Simulation summary

We ran PBEsol+DMFT on B2 AlRu and found that its largest long-lived d-shell local moment in the paramagnetic state is 0.124 μ_B and its largest equal-time local magnetic moment of any d shell is 1.410 μ_B.
We ran PBEsol+DMFT on NiCu₃Te₃Se (#160) and found that its largest long-lived d-shell local moment in the paramagnetic state is 0.169 μ_B, its largest equal-time local magnetic moment of any d shell is 1.067 μ_B and its ratio of the quasiparticle effective mass to the band mass is 1.214.
We ran PBEsol+DMFT on a CuRuO₄(0 1 0) slab (#14) (8.7 Å slab) and found that its largest long-lived d-shell local moment in the paramagnetic state is 0.420 μ_B, its largest equal-time local magnetic moment of any d shell is 1.752 μ_B and its ratio of the quasiparticle effective mass to the band mass is 1.476.
When AuCo₂S₄ (#141) is calculated with PBEsol+DMFT, the largest long-lived d-shell local moment in the paramagnetic state is 0.040 μ_B and the largest equal-time local magnetic moment of any d shell is 1.320 μ_B.
When SnFe₅ (#164) is calculated with PBEsol+DMFT, the largest long-lived d-shell local moment in the paramagnetic state is 2.364 μ_B and the largest equal-time local magnetic moment of any d shell is 2.637 μ_B.
When Al₃CuMoNb (#186) is calculated with PBEsol+DMFT, the largest long-lived d-shell local moment in the paramagnetic state is 0.104 μ_B, the largest equal-time local magnetic moment of any d shell is 1.773 μ_B and the ratio of the quasiparticle effective mass to the band mass is 1.104.
We ran PBEsol+DMFT on CoMn₂V (#225) and found that its largest long-lived d-shell local moment in the paramagnetic state is 1.997 μ_B, its largest equal-time local magnetic moment of any d shell is 2.742 μ_B and its ratio of the quasiparticle effective mass to the band mass is 3.620.
We ran PBEsol+DMFT on NbTa₃BaO₆ (#47) and found that its largest long-lived d-shell local moment in the paramagnetic state is 0.023 μ_B, its largest equal-time local magnetic moment of any d shell is 1.530 μ_B and its ratio of the quasiparticle effective mass to the band mass is 1.012.
We ran PBEsol+DMFT on IrTiGe (#187) and found that its largest long-lived d-shell local moment in the paramagnetic state is 0.204 μ_B, its largest equal-time local magnetic moment of any d shell is 1.615 μ_B and its ratio of the quasiparticle effective mass to the band mass is 1.169.
We ran PBEsol+DMFT on MnZnY₂O₆ (#12) and found that its largest long-lived d-shell local moment in the paramagnetic state is 2.955 μ_B and its largest equal-time local magnetic moment of any d shell is 3.159 μ_B.
When Al at the Ni position (Al_Ni) in wolframite-type MoNiO₄ (substituted fraction x = 1/4) is calculated with PBEsol+DMFT (remark: not the ground state), the largest long-lived d-shell local moment in the paramagnetic state is 1.793 μ_B and the largest equal-time local magnetic moment of any d shell is 1.863 μ_B.
When a neutral vanadium vacancy defect (Va_V) in Al₃Fe₄V (#123) (periodic cell with 32 atoms) is calculated with PBEsol+DMFT, the largest long-lived d-shell local moment in the paramagnetic state is 0.623 μ_B and the largest equal-time local magnetic moment of any d shell is 1.841 μ_B.
We ran PBEsol+DMFT on NiCo₆Ge₄ (#156) and found that its largest long-lived d-shell local moment in the paramagnetic state is 0.549 μ_B and its largest equal-time local magnetic moment of any d shell is 1.508 μ_B.
We ran PBEsol+DMFT on Ni₇Sc (#187) and found that its largest long-lived d-shell local moment in the paramagnetic state is 0.228 μ_B and its largest equal-time local magnetic moment of any d shell is 1.039 μ_B.
When C at the N position (C_N) in Ni₂PdFeN (#123) (substituted fraction x = 1/6) is calculated with PBEsol+DMFT, the largest long-lived d-shell local moment in the paramagnetic state is 2.531 μ_B and the largest equal-time local magnetic moment of any d shell is 2.766 μ_B.
When ZnAgRhY₃Mg₃ (#174) is calculated with PBEsol+DMFT, the largest long-lived d-shell local moment in the paramagnetic state is 0.009 μ_B, the largest equal-time local magnetic moment of any d shell is 1.146 μ_B and the ratio of the quasiparticle effective mass to the band mass is 1.005.
We ran PBEsol+DMFT on a neutral Ti vacancy defect (Vac_Ti) (next to 2 C and 4 N) in CrTi₄CN₄ (#12) (periodic cell with 30 atoms) (remark: not the ground state) and found that its largest long-lived d-shell local moment in the paramagnetic state is 2.394 μ_B and its largest equal-time local magnetic moment of any d shell is 2.749 μ_B.
When In₂RhIr (#225) is calculated with PBEsol+DMFT, the largest long-lived d-shell local moment in the paramagnetic state is 0.113 μ_B, the largest equal-time local magnetic moment of any d shell is 1.136 μ_B and the ratio of the quasiparticle effective mass to the band mass is 1.095.
When Rh at the Co position (Rh_Co) in Ga₂CoIr (#123) (substituted fraction x = 1/8) is calculated with PBEsol+DMFT, the largest long-lived d-shell local moment in the paramagnetic state is 0.270 μ_B and the largest equal-time local magnetic moment of any d shell is 1.379 μ_B.
We ran PBEsol+DMFT on a NiCo(0 0 1) slab (#12) (7.5 Å slab) and found that its largest long-lived d-shell local moment in the paramagnetic state is 1.360 μ_B, its largest equal-time local magnetic moment of any d shell is 1.779 μ_B and its ratio of the quasiparticle effective mass to the band mass is 3.026.
We ran PBEsol+DMFT on Ti at the Ta position (Ti_Ta) (site 1 of 4) in Ta₂CN (#187) (dopant: Ti, 4.17%) and found that its largest long-lived d-shell local moment in the paramagnetic state is 0.148 μ_B and its largest equal-time local magnetic moment of any d shell is 1.472 μ_B.
We ran PBEsol+DMFT on Re at the W position (Re_W) (site 1 of 3) in MoW₃Ta₃ (#8) (substituted fraction x = 1/12) and found that its largest long-lived d-shell local moment in the paramagnetic state is 0.069 μ_B and its largest equal-time local magnetic moment of any d shell is 1.741 μ_B.
We ran PBEsol+DMFT on a neutral Cu-on-Fe antisite in AgCuFe2O4 (P-6m2) (32-atom cell) and found that its largest long-lived d-shell local moment in the paramagnetic state is 4.723 μ_B and its largest equal-time local magnetic moment of any d shell is 4.750 μ_B.
We ran PBEsol+DMFT on a thin film exposing the (110) face of Al₂FeMn (with a thickness of about 8 Å) and found that its largest long-lived d-shell local moment in the paramagnetic state is 2.923 μ_B and its largest equal-time local magnetic moment of any d shell is 3.194 μ_B.